DFT results

[r2SCAN meta-GGA] RuTiO4 (space group P21/c, #14): largest atomic moment = 0.92 μB, magnetisation = 0.00 T, lead of parallel spins over the best other order = -110 meV per magnetic atom